Crystal  Space group  Case  Functional  Remark  Result
orthorhombic Sr$_{2}$ScGaTe$_{5}$(010)  Cmc2$_{1}$, #36  terminated by ScTe over Te, from the bulk band edges  r2SCAN+rVV10  -  electron affinity 4.31 eV
VS  P63/mmc  (11-20) surface, ending in S over V, from the bulk band edges  hybrid DFT (HSE06)  -  electron affinity 3.01 eV
C4H6ClCuN10  P2/c  (100) surface, ending in H over N  r2SCAN+rVV10  -  tensile surface stress averaged over directions 0.1 N/m
wurtzite AlN  P63mc  Si on Al's site next to a vacancy of N  hybrid DFT (HSE06)  Si_Al–v_N(-4) may not be converged; shallow levels aren't counted  lowest stable charge -4 e
rhombohedral lithium hexachloroniobate  R$\bar{3}$, #148  Mo$_{Nb}$ center  r2SCAN+rVV10 with HSE06 band edges  The perfect crystal gains by a distortion that a defect or a carrier set off in another calculation, so it is probably unstable at 0 K, and these numbers are for the undistorted form  emission width at 300 K (hole capture at charge 0) 0.41 eV
tetragonal BaNi$_{2}$As$_{2}$(103)  I4/mmm, #139  terminated by Ni over As  DFT (r2SCAN)  -  work function 3.56 eV
2H-WSe2  P63/mmc  Sn on Se's site  DD-RSH-CAM  -  transition level above valence band (+1/0) 0.12 eV; transition level below conduction band (+1/0) 1.39 eV; transition level above valence band (0/-1) 0.70 eV; transition level below conduction band (0/-1) 0.82 eV; transition level above valence band (-1/-2) 1.15 eV; transition level below conduction band (-1/-2) 0.37 eV
hexagonal gallium mononitride  P6$_{3}$mc, #186  diffusion of interstitial Br, wurtzite, charge state +1  DFT (r2SCAN)  In r2SCAN a form with the displaced host atom further from the guest, or the host further rearranged, lies up to 0.2 eV below the lowest compact form  migration barrier (within the (0 0 1) plane) 1.14 eV; upper bound on the migration barrier (in all three dimensions) 1.23 eV
trigonal ordered Rb$_{0.5}$Na$_{0.5}$ZnP  P$\bar{3}$m1, #164  Zn$_{Na}$ center  hybrid DFT (HSE06)  further charges may be stable  transition level above valence band (+1/-1) 1.09 eV; transition level below conduction band (+1/-1) 0.53 eV
tetragonal TiIrPtAl(101)  I$\bar{4}$m2, #119  terminated by Ti over Ir and, on the other side, terminated by Pt over Al  DFT (r2SCAN)  -  mean surface energy 2.36 J/m²; mean tensile surface stress averaged over directions 3.5 N/m
orthorhombic Sr$_{3}$AlP$_{3}$  Cmce, #64  P$_{i}$ center, under the most favorable growth conditions for the defect  r2SCAN+rVV10 with HSE06 band edges  -  formation energy with Fermi level at valence band top (charge +5) 1.53 eV; formation energy with Fermi level at valence band top (charge +4) 1.02 eV; formation energy with Fermi level at valence band top (charge +3) 0.59 eV; formation energy with Fermi level at valence band top (charge +2) 0.96 eV; formation energy with Fermi level at valence band top (charge +1) 1.42 eV; formation energy with Fermi level at valence band top (charge 0) 2.02 eV
tetragonal calcium hydride iodide(001)  P4/nmm, #129  terminated by I over Ca, from the bulk band edges  r2SCAN+rVV10  -  ionization potential 6.44 eV
tetragonal V$_{8}$N(110)  P4$_{2}$/mnm, #136  terminated by half a plane of V over 2 V and, on the other side, terminated by half a plane of V over V$_{4}$N$_{2}$  DFT (r2SCAN)  -  mean surface energy 2.81 J/m²; mean tensile surface stress averaged over directions 2.6 N/m
iridarsenite (iridium diarsenide)  -  (001) surface, terminated by As over As and Ir  DFT (r2SCAN)  -  work function 4.85 eV
beta-trisilicon tetranitride  -  C$_{Si}$–H$_{i}$ complex  DFT (r2SCAN)  -  metastable transition level above valence band (+1/0) 2.29 eV; metastable transition level above valence band (0/-1) 2.15 eV; metastable transition level above valence band (-1/-2) 4.13 eV; metastable transition level above valence band (-2/-3) 3.71 eV
rhombohedral SrGa$_{2}$As$_{2}$O$_{7}$  R32, #155  self-trapped hole (STH)  DFT (r2SCAN)  The perfect crystal gains by a distortion that a defect or a carrier set off in another calculation, so it is probably unstable at 0 K, and these numbers are for the undistorted form  trapping energy 1.12 eV; level above valence band 2.54 eV; distortion energy 1.42 eV; hopping barrier 0.35 eV